DFT results

| formula | symmetry | system | theory | remark | basal-plane migration energy [eV] | E_m along c [eV] |
|---|---|---|---|---|---|---|
| ruthenium metal (Ru) | P6₃/mmc | V_{Ru}, in a larger cell of 250 sites | RPBE | the same calculation in r2SCAN missed its lab check on diffusion in compounds, but not in pure metals | 2.20 | 2.26 |